Calculated properties

Compound & Space group & Case & Functional & Remark & Formation energy [eV] \\
\hline
MnFe6Ga & P-6m2 & neutral Ga-on-Fe antisite (site 2 of 2), 24-atom cell, from the pure elements & PBEsol & doubtful & 0.05 \\
WNi$_{2}$ & P6/mmm & neutral W vacancy defect (VW), supercell of 36 atoms, under nickel-rich conditions & PBEsol & - & 3.63 \\
Mo$_{4}$Al$_{3}$ & I4/mmm & neutral Mo vacancy defect (VMo) (next to 5 Al and 9 Mo), supercell of 35 atoms, under aluminum-rich conditions & r2SCAN+SOC & doubtful: it includes the strain energy of another functional's geometry & 1.80 \\
RaHfS$_{3}$ & Amm2 & neutral F interstitial defect (F$_{i}$), 30-atom supercell, referenced to the pure elements & PBEsol & - & -2.05 \\